Calculated properties

Calculations on the (V_Hf–H_i) defect complex in zircon-type HfSiO4 (charge -1, C1 symmetry, local vibrational mode: the highest of 3 found about its light atoms, mainly a stretch of O-H) with HSE06 at r2SCAN's lattice (remark: further local modes may be missing) yield a harmonic wavenumber of 3595 cm-1.

Calculations on C on Si's site next to interstitial O in β-Si3N4 [P63/m] (charge -2, C1 symmetry, local vibrational mode: the 2nd highest of 2 found about its light atoms) with HSE06 at r2SCAN's lattice (remark: further local modes may be missing; may lie within the host's longitudinal optical band) yield a harmonic wavenumber of 1174 cm-1.

With RPBE at r2SCAN's lattice, we obtain for the (C_Al–C_Al) defect complex in corundum (Al2O3) (charge +2, Ci symmetry, local vibrational mode: the 2nd highest of 6, shared by the defect's C and C) (remark: its lab check passed, but had no case like this) a harmonic wavenumber of 1469 cm-1.

With r2SCAN+rVV10, we obtain for a loss peak (mostly the antisymmetric deformation of CH3 bonded to N; the higher in wavenumber of 2 such) in the infrared difference spectrum (after less before, reacting groups only, field normal to the surface, 20 cm-1 line width) of the step O-H* + O-Hf(C5H5)(NMe2)2* → (O)2Hf(C5H5)(NMe2)* + HNMe2 (earlier: HfCp(NMe2)3 binds at O-H and loses NMe2 as HNMe2) on amorphous SiO2 with 4.1 OH/nm² (1.5 nm² per periodic cell) (remark: such values missed their lab check in r2SCAN+rVV10; one small patch, and a learned potential made the glass; the product may have lower forms) a harmonic wavenumber of 1478 cm-1.

Calculations on a B_Ge center in zinc-blende SiGe (an ordered alloy, charge -1, Td symmetry, local vibrational mode: the 2nd highest of 2, 3-fold degenerate, in a phonon gap) with HSE06 at r2SCAN's lattice (remark: its lab check passed, but had no case like this) yield a harmonic wavenumber (64-site cell, one k-point) of 293 cm-1.

Calculations on the band of the bend of GeH bonded to Ge and two Si (2 modes per cell) at the reacting site after the step SiH4(g) → SiH3* + H* (at two bonded surface atoms (bare Ge and bare Ge)) on otherwise H-covered Si(110) (1.3 nm² cell) with r2SCAN+rVV10 (remark: the product may have lower forms) yield a harmonic wavenumber (intensity-weighted mean) of 579 cm-1 and a harmonic wavenumber with D in place of H of 414 cm-1.

Calculations on P on Si's site next to interstitial H in 4H-SiC [P63mc] (4H polytype, charge 0, Cs symmetry, local vibrational mode: the 2nd highest of 5) with RPBE at r2SCAN's lattice yield a harmonic wavenumber of 1466 cm-1.

With r2SCAN meta-GGA, we obtain for N on O's site next to Si on Ga's site in InGaZnO4 [P2/m] (Ga and Zn ordered in rows, charge +1, C1 symmetry, local vibrational mode: the 4th highest of 4) (remark: its lab check passed, but had no case like this) a harmonic wavenumber of 759 cm-1, a harmonic wavenumber (³⁰Si in place of ²⁸Si at the defect's Si) of 753 cm-1, a harmonic wavenumber (¹⁵N in place of ¹⁴N at the defect's N) of 753 cm-1 and a harmonic wavenumber (¹⁸O in place of ¹⁶O at an O 1.69 Å from the defect's Si) of 737 cm-1.

With RPBE at r2SCAN's lattice, we obtain for the (C_O–H_i) defect complex in β-Ga2O3 [C2/m] (charge +1, at a 3-fold site of O, C1 symmetry, local vibrational mode: the highest of 4, mainly a stretch of O-H) (remark: rough, as the stretch pulls hard on its neighbours) a harmonic wavenumber (80-site cell, one k-point) of 2259 cm-1.

With r2SCAN meta-GGA, we obtain for the (Mg_Zn–H_i) defect complex in wurtzite ZnO [P63mc] (charge +1, Cs symmetry, local vibrational mode: the 3rd highest of 7 found about its light atoms, a bend or wag of H across its bond to O) a harmonic wavenumber of 637 cm-1 and a harmonic wavenumber (¹⁸O in place of ¹⁶O at an O 0.97 Å from the defect's H) of 634 cm-1.

With RPBE at r2SCAN's lattice, we obtain for the (F_i–H_i) defect complex in monoclinic HfO2 (charge 0, C1 symmetry, local vibrational mode: the highest of 2, mainly a stretch of O-H) a harmonic wavenumber of 3520 cm-1.

With rev-vdW-DF2, we obtain for the band of the torsion of OH bonded to Ge (the higher in wavenumber of 2 such; one mode per cell) at the reacting site after the step O-H* + SiMe3(NMe2) → O-SiMe3* + HNMe2 on Ge(100)-(2×1) with 0.5 ML OH and 0.5 ML H (one of each on every dimer, OH all on one side of the row) (1.3 nm² per periodic cell) (remark: the product may have lower forms) a harmonic wavenumber of 487 cm-1.